compound; symmetry; functional; remark; hole effective mass (harmonic mean over directions) [m_0]
Hf2SrBa3Se8; C2, monoclinic; PBEsol; doubtful; 1.734
Mg3Ga3Si2TaO14; P321, trigonal; r2SCAN; doubtful; 5.670
ScGa2AlN4; Cmmm; WC; doubtful; 0.660
SnSi5Ge4; Imm2, orthorhombic; PBEsol; doubtful: the gap is so narrow that the bands may be inverted; 0.145